Calculated properties

hexagonal B8Se6S9 (P6_3/m) by r²SCAN+rVV10, harmonic => lowest Γ-point optical phonon frequency (r2SCAN, negative if imaginary) 14 1/cm, largest vibrational wavenumber at the Brillouin-zone centre (r2SCAN, LO shift omitted) 972 1/cm, lowest cell-doubling phonon frequency (r2SCAN, negative if imaginary) 7 1/cm, frequency of the leading phonon instability in r²SCAN (negative, 0 if no mode is unstable) 0 1/cm, maximum phonon frequency (r2SCAN) 975 1/cm, average phonon frequency (r2SCAN) 372 1/cm